Calculated properties

Crystal, Symmetry, Functional, Remark, Result
Co1 Hf4 Ni3, Pmm2, r²SCAN, -, V/N 15.9 Å^3/atom
Ge2 Rh2 Y1, P4/nmm, r²SCAN, -, average QTAIM charge of Y 1.80 e; average QTAIM charge of Rh -0.93 e; average QTAIM charge of Ge 0.03 e
Cs1 Ge1 I6 V1, C2, r2SCAN+U+rVV10, -, T_Curie 19 K; mean-field transition temperature TMF 39 K; Curie–Weiss temperature 39 K; magnon bandwidth 15 meV
F10 Na1 Sr4, C2/m, r²SCAN, -, formation energy from the elements -3.77 eV/atom
Se2 Te1, R-3m, r2SCAN+rVV10, -, ab-plane hole mass 0.52 m₀; mh* along c 0.73 m₀
SrCaW2O8, I-4m2, r²SCAN, -, shortest W–O distance 1.77 Å; shortest Ca–O distance 2.43 Å; shortest Sr–O distance 2.46 Å
Al1 Cr2 Se4, Fd-3m, r²SCAN, -, lightness in the CIE L*a*b* color space 59; CIE 1976 a* coordinate -7; b* coordinate in CIELAB colour space 8; CIELAB chroma C* 11
Al1 Au1 V2, P4/mmm, r²SCAN, -, mean atoms-in-molecules (AIM) basin volume for V 12.1 Å^3; mean atoms-in-molecules (AIM) basin volume for Au 25.5 Å^3; mean atoms-in-molecules (AIM) basin volume for Al 10.2 Å^3
Hf1 W1 Zn4, F-43m, r²SCAN, -, G 99.6 GPa; Young modulus 248 GPa; Poisson's ratio ν 0.24; crystallographic density Dx 11.8 g/cc; bulk modulus (K) 161 GPa; universal anisotropy index (5G_V/GR + KV/KR − 6) 0.00
HfMnNiAl5, I4mm, r²SCAN, -, maximum ρλ over the transport axes 18.1 ×10⁻¹⁶ Ω m²; degree of spin polarization of the current 29 %
Ba3 Ce1 S6 Zr1, R-3c, r2SCAN+rVV10 shifted to the HSE06 gap, -, calculated absorption edge offset above Eg 0.04 eV; photon energy hν at the 10 per micron onset of direct absorption 0.84 eV; ideal solar cell efficiency for a 0.5 μm thick absorber with direct absorption only 24.1 %
CoPdTe4, P2/m, r2SCAN+rVV10, "metallic, and in good metals electrons carry most of the heat", Pugh's ratio B/G 2.09; P-wave velocity VP 3.40 km/s; shear wave velocity 1.84 km/s; vm 2.05 km/s; Debye temperature 213 K; minimum lattice thermal conductivity κ_min 0.48 W/(m K)